Simulation summary

We ran r2SCAN+D3(BJ) on a (110) slab of LiScPdSn intermetallic (F-43m) (d_slab = 9.1 Å) and found that its vacuum work function is 2.81 eV.
When the (10-10) surface of ScRuSi (P-62m) (11.9 Å film) is calculated with r2SCAN, the vacuum work function is 3.97 eV.
When the (001) surface of ScRhAs (Pnma) (7.5 Å film) is calculated with SG4, the vacuum work function is 3.32 eV.
When a (100) slab of Ru₃PtNi₂ intermetallic (Pmma) (d_slab = 3.7 Å) is calculated with HSE06, the vacuum work function is 5.01 eV.
When a (11-20) slab of NbW₄Mo intermetallic (P3m1) (d_slab = 6.7 Å) is calculated with r2SCAN, the vacuum work function is 4.78 eV.
When a (100) slab of yttrium indium selenide (Y₄InSe₃) (I4/mmm) (d_slab = 14.5 Å) is calculated with r2SCAN+rVV10, the vacuum work function is 3.28 eV.
We ran LDA on a (11-20) slab of FePd₃ intermetallic (R-3m) (d_slab = 8.2 Å) and found that its vacuum work function is 4.85 eV.
We ran OFR2 on a (100) slab of lanthanum copper oxide (La₂Cu₂O₅) (C2/m) (d_slab = 18.3 Å) (remark: doubtful) and found that its vacuum work function is 4.26 eV.
When the (101) surface of TiPtAu (P4/nmm) (9.3 Å film) is calculated with PBEsol, the vacuum work function is 5.02 eV.
When a (001) slab of Hf₂Sn intermetallic (I4/mmm) (d_slab = 19.2 Å) is calculated with PBEsol, the vacuum work function is 3.96 eV.
We ran WC on a (101) slab of Hf₅Ru₄In intermetallic (P4/mmm) (d_slab = 9.4 Å) and found that its vacuum work function is 3.37 eV.
When a (111) slab of yttrium nickel boride (Y₂Ni₆B) (Fm-3m) (d_slab = 13.4 Å) is calculated with r2SCAN+rVV10, the vacuum work function is 3.83 eV.
When a (001) slab of Ag₈Al intermetallic (I4/mmm) (d_slab = 6.1 Å) is calculated with PBEsol, the vacuum work function is 4.47 eV.
We ran r2SCAN-L on a (0001) slab of IrCu₂ intermetallic (P-3m1) (d_slab = 6.3 Å) and found that its vacuum work function is 5.06 eV.
When a (001) slab of yttrium tungsten nitride (YWN₂) (Pnma) (d_slab = 10.4 Å) is calculated with BEEF-vdW, the vacuum work function is 4.50 eV.
When a (001) slab of zirconium titanium silicide (ZrTiSi) (I4/mmm) (d_slab = 14.7 Å) is calculated with LDA, the vacuum work function is 3.55 eV.
When a S substitutional on I (2-fold site) in a sheet of PdTeI₂ (x_S = 25%) is calculated with r2SCAN (remark: doubtful), the vacuum work function is 6.20 eV.
We ran HSE12s on a (11-20) slab of Ag₃Cu₂Al₃ intermetallic (R3m) (d_slab = 4.2 Å) and found that its vacuum work function is 4.26 eV.
When a (11-20) slab of niobium copper selenide (NbCuSe₂) (P6₃mc) (d_slab = 5.3 Å) is calculated with r2SCAN, the vacuum work function is 4.73 eV.
We ran r2SCAN+rVV10 on a (101) slab of V₄Fe₅Al intermetallic (P4/mmm) (d_slab = 11.1 Å) (remark: doubtful) and found that its vacuum work function is 3.95 eV.
We ran PBEsol on the (010) surface of HfRuSi (Pnma) (8.1 Å film) and found that its vacuum work function is 4.49 eV.
We ran PBEsol on a neutral vacant Mn site in a sheet of calcium manganese iodide (Ca₂MnI₆) (36-atom simulation cell) and found that its vacuum work function is 6.03 eV.
When a (11-20) film of MgHfAs2 (about 8 Å thick (on the ordered crystal's own axes), with Bi for the outermost As) is calculated with r2SCAN, the vacuum work function is 4.20 eV.
We ran HSE06 on a (110) slab of TaRhCuGa intermetallic (F-43m) (d_slab = 10.8 Å) and found that its vacuum work function is 4.59 eV.
When the (100) surface of Sc4CNO2 (I4/mmm) (11.2 Å film) is calculated with MS1 (remark: doubtful), the vacuum work function is 2.08 eV.
We ran r2SCAN on the (110) surface of W2Rh3Zn (P4/mmm) (5.9 Å film) and found that its vacuum work function is 4.71 eV.
We ran HSE06 on a (0001) slab of Pd₃Cu intermetallic (P6₃/mmc) (d_slab = 4.4 Å) and found that its vacuum work function is 5.04 eV.
We ran HISS on a (0001) slab of Mg₃Au₂Ag₂ intermetallic (R-3m) (d_slab = 6.7 Å) (remark: doubtful) and found that its vacuum work function is 3.74 eV.
When a slab cut parallel to the (11-20) plane of nickel fluoride (NiF₃) (approximately 10 Å thick, with H on the outermost F sites) is calculated with PBEsol, the vacuum work function is 6.00 eV.
When a (110) slab of Hf₂Au₃Cu intermetallic (P4mm) (d_slab = 7.4 Å) is calculated with optB88-vdW, the vacuum work function is 4.66 eV.
When a (101) film of W2Mo (about 12 Å thick ({310} on the underlying cubic axes), with Cr for the outermost W) is calculated with optB86b-vdW, the vacuum work function is 4.28 eV.
We ran MS1 on a two-dimensional (2D) nanosheet of cobalt nickel telluride (Co₂NiTe₆) (P-31m) (1-layer) and found that its vacuum work function is 5.08 eV.